First-principles data

## rock-salt PbTe (Fm-3m), (110) surface, 9.3 Å film
revPBE results
conduction band minimum below the vacuum level: 3.70 eV
expt.: PbTe (cubic, Fm-3m): electron affinity = 4.6 eV (298 K)

## Si2CGe (P3m1, trigonal), As incorporated on the Ge sublattice (As_Ge), site fraction 1/9
PET-MAD-S 1.6 (machine-learned potential) results
ΔE_sub: -0.19 eV

## ordered GaTe0.5Se0.25S0.25 (P3m1, trigonal), Zn incorporated on the Ga sublattice (Zn_Ga) (site 1 of 4), site fraction 1/16
PBE+D3(BJ) results
ΔE_sub: 0.37 eV

## alumotantite (aluminum tantalate), (010) surface plane, 17.1 Å thick
PBEsol results
remark: doubtful: it includes the strain energy of another functional's geometry
γ_surf: 1.38 J/m2

## palladium(II) selenide (P63/mmc, hexagonal), (11-20) surface plane, 7.6 Å thick
r2SCAN+rVV10 results
electron work function: 5.24 eV

## LiMgAs (P4/nmm, tetragonal), (100) surface plane, 11.8 Å thick
HSE06 results
conduction band minimum below the vacuum level: 3.57 eV

## W2MoSi4Ge2 (C2, monoclinic)
PET-OMat-S (machine-learned potential) results
G_H: 114.3 GPa
isotropic Young's modulus in the Voigt–Reuss–Hill (VRH) scheme: 285.9 GPa
Voigt-Reuss-Hill Poisson ratio ν_VRH: 0.251
isotropic aggregate V_P: 6.054 km s⁻¹
polycrystalline shear wave velocity: 3.491 km s⁻¹
Debye temperature from elastic constants: 476.7 K

## ordered Ta0.5Nb0.5Co2 (F-43m, cubic), Mn incorporated on the Co sublattice (Mn_Co), site fraction 1/16
PET-OMat-S (machine-learned potential) results
ΔE_sub: -0.07 eV

## GeBi2Se2Te2 (R3m, rhombohedral), two-dimensional structure, 1L nanosheet
rev-vdW-DF2 results
remark: doubtful
VBM depth below vacuum: 6.05 eV

## ordered Zr0.5Ti0.5Se2 (P2/m, monoclinic), neutral vacant Se site (Va_Se) (next to 2 Ti and 1 Zr), (100) biaxial strain ε = +2.4%, 24-atom cell, relative to the pure elements
r²SCAN results
remark: doubtful: it includes the strain energy of another functional's geometry
defect formation energy: 2.16 eV

## Hf2SnS6 (P-3m1, trigonal), Cl incorporated on the S sublattice (Cl_S) (site 3 of 3), site fraction 1/24
PBE results
remark: doubtful
total spin magnetic moment of the cell: 0.150 μB
maximum atom-resolved spin moment: 0.039 μB

## ordered In0.75Ga0.25S (P3m1, trigonal)
HSE06+D3(BJ) results
computed maximum gap around the Fermi energy: 1.700 eV
computed energy gap between occupied and unoccupied states: 1.700 eV

## ordered Mg0.25Cd0.25Hg0.25Zn0.25Te (I-4, tetragonal), neutral vacant Cd site (Va_Cd), calculated in a cell of 32 atoms
LDA results
computed maximum gap around the Fermi energy: 0.764 eV
computed energy gap between occupied and unoccupied states: 0.000 eV

## In2BP2As (I-4m2, tetragonal), neutral As on the B site (As_B), calculated in a cell of 30 atoms
PBEsol results
remark: doubtful
electronic DOS in a window of about ±0.4 eV centered on the Fermi energy: 0.254 states/eV per atom

## CaCo2P2 (I4/mmm, tetragonal), (100) surface plane, 5.7 Å thick
LDA results
electronic DOS in a window of about ±0.2 eV centered on the Fermi energy: 0.511 states/eV per atom
maximum atom-resolved spin moment: 0.000 μB

## TiAsTe (Immm, orthorhombic), (100) surface plane, 5.3 Å thick
PBEsol results
γ_surf: 1.07 J/m2